Simulation summary

When LiInGeSe4 [I-4] is calculated with GAM, the volume is 28.6 Å³/atom.